InB4PSb4 (I-4), neutral vacancy on the antimony sublattice, relative to the pure elements, supercell of 30 atoms by PBEsol → formation energy 1.45 eV
Ca2ScBiO6 (P21/c), Sn substituting for Bi, 1 in 4 by LDA → net spin moment of the cell 0.999 μB, largest spin moment on one atom 0.150 μB
MoPt2Si3 (Pmc21), Cu substituting for Pt (10-fold site), 1 in 8 by HSE06 → substitution energy 1.91 eV
La2TiIr3Si4 (lanthanum titanium iridium silicide) (C222), substitutional arsenic on the silicon site (site 2 of 3), substituted fraction x = 1/12 by r2SCAN → substitution energy 0.39 eV
Li4UO5 (lithium uranium oxide) (I4/m), (1 1 0) face, slab thickness = 4.7 Å by PET-OMat-S (machine-learned potential) → surface energy 0.50 J/m2
Ta-Cr-Pd compound Ta2CrPd9 (P4/mmm), neutral vacancy on the palladium sublattice (site 2 of 4), relative to the pure elements, supercell of 24 atoms by vdW-DF-C09 (remark: doubtful: it includes the strain energy of another functional's geometry) → formation energy 2.70 eV
Ca-La-Ni-Ga compound CaLa2Ni4Ga2 (C2/m), substitutional copper on the nickel site (4-fold site), substituted fraction x = 1/12 by PBEsol → density of states within about 0.4 eV of the Fermi level 0.646 states/eV per atom
LaY5P6 (C2/m) by HSE06 (remark: doubtful: it includes the strain energy of another functional's geometry) → formation energy -1.83 eV/atom
NiBiF5 (nickel bismuth fluoride) (C2/c) by r2SCAN (remark: not the ground state) → largest spin moment on one atom 1.756 μB
Zr-Au-Zn compound ZrAuZn2 (F-43m), substitutional nickel on the zinc site (next to 4 Au and 4 Zn), substituted fraction x = 1/16 by PBEsol → substitution energy -0.21 eV
Mn-Ru-Rh-Ga compound MnRuRh2Ga2 (Cm) by HSE06 → density of states within about 0.4 eV of the Fermi level 0.332 states/eV per atom, spin polarisation near the Fermi level 31.76 %, largest spin moment on one atom 4.191 μB
Mg-Co-Al compound Mg2CoAl3 (P63/mmc), neutral vacancy on the magnesium sublattice, 36-atom simulation cell by r2SCAN+rVV10 → density of states within about 0.4 eV of the Fermi level 0.511 states/eV per atom
LaPdSb2 (lanthanum palladium antimonide) (P4/nmm), (1 0 0) face, slab thickness = 6.7 Å by r2SCAN → density of states within about 0.2 eV of the Fermi level 0.785 states/eV per atom
Ti-Ni-Al compound TiNi4Al5 (P4/mmm), (1 0 1) face, slab thickness = 11.2 Å by LDA → theoretical band gap 0.00 eV
Ba3ScTi2O9 (P-3m1) by LDA → density of states within about 0.4 eV of the Fermi level 0.566 states/eV per atom, largest spin moment on one atom 0.000 μB
Cu3GeO4 (Pmn21) by LDA → density of states within about 0.4 eV of the Fermi level 0.629 states/eV per atom, largest spin moment on one atom 0.000 μB
SrAu2SiSe4 (I222) by HSE06 → volume 27.4 Å³/atom
In8P3As4Sb (R3m) by HISS → theoretical gap between filled and empty levels 0.055 eV
Ti8C3N4 (C2/m), substitutional boron on the carbon site (site 2 of 2), substituted fraction x = 1/6 by PBEsol → substitution energy 0.94 eV
Ti-Ta-W-Al compound TiTaWAl (F-43m), substitutional zirconium on the titanium site, substituted fraction x = 1/8 by HSE06 → density of states within about 0.4 eV of the Fermi level 0.370 states/eV per atom
MnNiSn (F-43m), (110) surface, 6.1 Å film by LDA → work function 4.36 eV
Ti-Cu compound TiCu2 (P63/mmc), (10-10) face, slab thickness = 12.5 Å by HSE12 → work function 3.72 eV
Hf3ZrCN2 (R3m), Cl substituting for N (next to 6 Hf), 1 in 8 by PBEsol → substitution energy 3.51 eV
monoclinic indium vanadate (C2/m), substitutional mercury on the indium site (site 1 of 2), substituted fraction x = 1/4 by LDA → theoretical widest gap near the Fermi level 2.664 eV, theoretical gap between filled and empty levels 0.000 eV
Sr-Mg-Ag-Al compound SrMgAgAl2 (Imm2) by r2SCAN → density of states within about 0.4 eV of the Fermi level 0.456 states/eV per atom
Sc-Pd-Pt-Zn compound Sc2Pd2Pt2Zn3 (Cm) by PET-OMat-S (machine-learned potential) → shear modulus (Hill average) 40.65 GPa, Young's modulus (Hill average) 110.2 GPa, highest zone-centre vibration of the computed cell 245.4 cm⁻¹, energy of mixing from Sc2Pt4Zn3 and Sc2Pd4Zn3 in the C2/m structure -8.683 meV/atom, Poisson's ratio (Hill average) 0.356, longitudinal speed of sound in a polycrystal 4.207 km/s
Sr-Ag-Zn-Ga compound Sr3Ag3Zn7Ga (P-1), intermediate pair by HSE06 → density of states within about 0.4 eV of the Fermi level 0.372 states/eV per atom
RbKTlFeO4 (I-4) by PBEsol+SOC (remark: not the ground state) → largest spin moment on one atom 3.739 μB, largest orbital moment on one atom, in size 0.011 μB
LaRh2Si2N (I4/mmm), (1 0 0) face, slab thickness = 4.0 Å by SOGGA (remark: doubtful: it includes the strain energy of another functional's geometry) → surface energy 1.84 J/m2
Ba-Pt-Ga compound BaPtGa (P213), (0 0 1) face, slab thickness = 6.8 Å by PBEsol → density of states within about 0.2 eV of the Fermi level 0.400 states/eV per atom
Sc9In3N2 (scandium indium nitride) (P-3m1), substitutional zinc on the indium site (site 2 of 2), substituted fraction x = 1/6 by r2SCAN → lattice constant a 6.328 Å, lattice constant c 7.761 Å, mean distance from the doped site to its 12 nearest neighbours 3.146 Å, change in volume per atom -0.983 %
La8Al2Sb2Se3S (C2/m) by MACE-MPA-0 (machine-learned potential) → formation energy -1.34 eV/atom